First-principles data

Within LDA, a (11-20)-oriented vanadium(II) sulfide surface [P-6m2] (7.8 Å thick film) is found to have a D(E) averaged from about 0.2 eV below to about 0.2 eV above E_F of 0.701 states/eV per atom, a spin polarization around the Fermi energy of 14.31 % and a highest spin magnetic moment among all atomic sites of 1.987 μ_B.
Within r²SCAN, a (110)-oriented Mg2Sc3Cu surface [P4/mmm] (9.2 Å thick film) is found to have a D(E) averaged from about 0.2 eV below to about 0.2 eV above E_F of 1.045 states/eV per atom.
The (11-20) surface of Ba3Ca [P-6m2] (8.4 Å film) was studied in GGA-PBEsol (remark: doubtful: a label or description may not fit the structure that was computed), where its D(E) averaged from about 0.2 eV below to about 0.2 eV above E_F equals 1.569 states/eV per atom.
Within GGA-PBEsol, a (10-11)-oriented Fe3Ge2 surface [R-3m] (16.7 Å thick film) is found to have a D(E) averaged from about 0.2 eV below to about 0.2 eV above E_F of 0.675 states/eV per atom, a spin polarization around the Fermi energy of -26.99 % and a highest spin magnetic moment among all atomic sites of 2.148 μ_B.
The (001) surface of AuAg2Sn4 [C2/m] (5.5 Å film) was studied in r²SCAN (remark: doubtful), where its D(E) averaged from about 0.2 eV below to about 0.2 eV above E_F equals 0.409 states/eV per atom.
Within HSE, a (10-10)-oriented TiNbNi2Zn2 surface [P-3m1] (14.7 Å thick film) is found to have a D(E) averaged from about 0.2 eV below to about 0.2 eV above E_F of 0.468 states/eV per atom.
Within GGA-PBEsol, Ag2PdSn [P-6m2] is found to have a D(E) averaged from about 0.2 eV below to about 0.2 eV above E_F of 0.493 states/eV per atom, an average v_F of 6.910 10⁵ m/s, a shear modulus (VRH average) of 9.90 GPa, a modulus of elasticity (Hill average) of 28.74 GPa, a c11 of 126.9 GPa and a c12 of 93.39 GPa.
The (0001) surface of Ni3Sn-type La3Al [P63/mmc] (13.4 Å film) was studied in r²SCAN (remark: doubtful), where its D(E) averaged from about 0.2 eV below to about 0.2 eV above E_F equals 1.041 states/eV per atom.
Within WC, Mo3GeSi5 [Imm2] is found to have a D(E) averaged from about 0.2 eV below to about 0.2 eV above E_F of 0.087 states/eV per atom.
Zr3W3N4 [C2] was studied in r²SCAN, where its D(E) averaged from about 0.2 eV below to about 0.2 eV above E_F equals 0.437 states/eV per atom.
Within r²SCAN, the (0001) surface of hcp Sn [P63/mmc] (21.3 Å film) is found to have a D(E) averaged from about 0.2 eV below to about 0.2 eV above E_F of 0.543 states/eV per atom.
The (100) surface of SrHfIr2Al [I-4m2] (17.0 Å film) was studied in optB88-vdW (remark: doubtful), where its D(E) averaged from about 0.2 eV below to about 0.2 eV above E_F equals 0.498 states/eV per atom.
a (100)-oriented In3B2PAs4 surface [Imm2] (7.6 Å thick film) was studied in mBEEF, where its D(E) averaged from about 0.2 eV below to about 0.2 eV above E_F equals 0.093 states/eV per atom.
The (100) surface of ScNbSi [P4/nmm] (9.6 Å film) was studied in MVS, where its D(E) averaged from about 0.2 eV below to about 0.2 eV above E_F equals 1.047 states/eV per atom.
Within HSE12+SOC, a (101)-oriented Zr4CoPt surface [P4/mcc] (8.3 Å thick film) is found to have a D(E) averaged from about 0.2 eV below to about 0.2 eV above E_F of 0.611 states/eV per atom.
a (11-20)-oriented Be6NiZn surface [R-3m] (5.5 Å thick film) was studied in r²SCAN, where its D(E) averaged from about 0.2 eV below to about 0.2 eV above E_F equals 0.350 states/eV per atom.
Sc3BiTe2 [I4/mmm] was studied in HSE03, where its D(E) averaged from about 0.2 eV below to about 0.2 eV above E_F equals 0.534 states/eV per atom.
A (101)-oriented slab of Sr2Ag (thickness ≈ 10 Å) was studied in SOGGA, where its D(E) averaged from about 0.2 eV below to about 0.2 eV above E_F equals 0.872 states/eV per atom.
Within GGA-PBEsol, the (10-10) surface of CoPdSn2 [P-3m1] (3.4 Å film) is found to have a D(E) averaged from about 0.2 eV below to about 0.2 eV above E_F of 1.191 states/eV per atom, a spin polarization around the Fermi energy of -41.42 % and a highest spin magnetic moment among all atomic sites of 0.985 μ_B.
a (110)-oriented AuAg5 surface [P4/mmm] (6.1 Å thick film) was studied in GGA-PBEsol, where its D(E) averaged from about 0.2 eV below to about 0.2 eV above E_F equals 0.328 states/eV per atom.
ordered InAs0.5Sb0.5 [C2/m] was studied in GGA-PBEsol, where its D(E) averaged from about 0.2 eV below to about 0.2 eV above E_F equals 0.513 states/eV per atom.
a (110)-oriented ordered W0.5Mo0.5Ge2 surface [P4/mmm] (7.0 Å thick film) was studied in r²SCAN, where its D(E) averaged from about 0.2 eV below to about 0.2 eV above E_F equals 0.690 states/eV per atom.
a (110)-oriented BaCuSn surface [C2/m] (8.3 Å thick film) was studied in rMS-RPBEl, where its D(E) averaged from about 0.2 eV below to about 0.2 eV above E_F equals 0.723 states/eV per atom.
Within HSE03, a (100)-oriented TiV5 surface [Cmmm] (4.3 Å thick film) is found to have a D(E) averaged from about 0.2 eV below to about 0.2 eV above E_F of 0.844 states/eV per atom.
Within GGA-PBEsol, a (010)-oriented slab of TiIr (~8 Å thick ({110} of the parent tetragonal lattice), outermost Ir replaced by Pt) is found to have a D(E) averaged from about 0.2 eV below to about 0.2 eV above E_F of 1.274 states/eV per atom.
Within HSEsol, a (10-10)-oriented Y4Zn3Sn surface [R-3m] (4.4 Å thick film) is found to have a D(E) averaged from about 0.2 eV below to about 0.2 eV above E_F of 0.671 states/eV per atom.
Nb5CrMn4 [P4/mmm] was studied in AM05, where its D(E) averaged from about 0.2 eV below to about 0.2 eV above E_F equals 0.592 states/eV per atom, its spin polarization around the Fermi energy equals -10.36 % and its highest spin magnetic moment among all atomic sites equals 0.422 μ_B.
Within r²SCAN, a (010)-oriented YSc4Hf surface [Amm2] (9.8 Å thick film) is found to have a D(E) averaged from about 0.2 eV below to about 0.2 eV above E_F of 1.426 states/eV per atom.
A (110)-oriented slab of YAu2In (roughly 7 Å in thickness, outermost Au sites occupied by Ag) was studied in HISS, where its D(E) averaged from about 0.2 eV below to about 0.2 eV above E_F equals 0.517 states/eV per atom.
a (100)-oriented Ti4Co surface [I4/m] (14.0 Å thick film) was studied in GGA-PBEsol, where its D(E) averaged from about 0.2 eV below to about 0.2 eV above E_F equals 1.338 states/eV per atom.
Within r²SCAN+rVV10, the (10-10) surface of LiYCu2P2 [P-3m1] (6.8 Å film) is found to have a D(E) averaged from about 0.2 eV below to about 0.2 eV above E_F of 0.128 states/eV per atom.
a (10-10)-oriented Mg2Ga surface [R32] (4.6 Å thick film) was studied in HSE (remark: doubtful), where its D(E) averaged from about 0.2 eV below to about 0.2 eV above E_F equals 0.365 states/eV per atom.